Computed values

Task: estimate the r²SCAN+rVV10 result for a 5-layer stack of WSe2 in AbA BcB CaC AcA CbC stacking (sites lettered from the bottom, anions in capitals) (remark: not checked against measurements).
Answer: binding energy per interface between layers 22.05 meV/Å^2, electrostatic potential step Δφ across the slab (vacuum above minus below) -144.8 mV and out-of-plane dipole moment per unit area P_2D (positive upward) -1.282 pC/m

Task: estimate the r²SCAN+rVV10 result for 4L MoS2 with the stacking sequence AbA/BcB/CaC/AcA (sites lettered from the bottom, anions in capitals) (remark: not checked against measurements).
Answer: binding energy per interface between layers 22.13 meV/Å^2, electrostatic potential step Δφ across the slab (vacuum above minus below) -112.0 mV and out-of-plane dipole moment per unit area P_2D (positive upward) -0.992 pC/m

Task: estimate the rev-vdW-DF2 result for a parallel bilayer of PtSe2 sliding from AbC AbC to AbC BcA stacking (sites lettered from the bottom, anions in capitals) (remark: not checked against measurements; sensitive to the choice of valence shells).
Answer: interlayer binding energy (in AbC AbC stacking) 23.53 meV/Å², sliding barrier (out of AbC AbC stacking) 62.15 meV per unit cell, sliding barrier per area (out of AbC AbC stacking) 5.206 meV/Å², sliding barrier (out of AbC BcA stacking) 7.63 meV per unit cell and peak interlayer shear stress (out of AbC AbC stacking) 1173 MPa

Task: estimate the r²SCAN+rVV10 result for polar α-In2Se3-type monolayer Ga2Se3 covered with a monolayer of ZrS2 (1×1 on 1×1 cells, the polar layer strained to fit, the polar layer's dipole towards ZrS2, which lies on its fourfold side) (remark: not checked against measurements; rough, as the gap is nearly or fully closed).
Answer: interlayer E_bind 17.47 meV/Å^2, vertical separation between the closest atomic planes of neighboring layers 3.110 Å and Δn_e (polar layer → ZrS2) 13.18 ×10¹² cm⁻²

Q: What does r²SCAN+rVV10 give for a 4-layer stack of MoSe2 in AbA BcB CbC AcA stacking (sites lettered from the bottom, anions in capitals) (remark: not checked against measurements)?
A: The binding energy per interface between layers is 21.84 meV/Å^2, the electrostatic potential step Δφ across the slab (vacuum above minus below) is 0.0 mV and the out-of-plane dipole moment per unit area P_2D (positive upward) is 0.000 pC/m.

Task: estimate the rev-vdW-DF2 result for a stack of α-In2Se3 (fourfold side down), α-In2Se3 (fourfold side down) and α-In2Se3 (fourfold side up) (bottom to top) in AbBcA BaAcB AcBbA stacking (sites lettered from the bottom, anions in capitals) (remark: not checked against measurements; rough, as the gap is nearly or fully closed).
Answer: binding energy per interface between layers 17.50 meV/Å^2, electrostatic potential step Δφ across the slab (vacuum above minus below) -644.5 mV and out-of-plane dipole moment per unit area P_2D (positive upward) -5.707 pC/m

Task: estimate the LDA result for a 5-layer stack of BN in Ab Ca Bc Ab Ba stacking (sites lettered from the bottom, anions in capitals) (remark: not checked against measurements; the LDA lacks long-range dispersion).
Answer: binding energy per interface between layers 10.22 meV/Å^2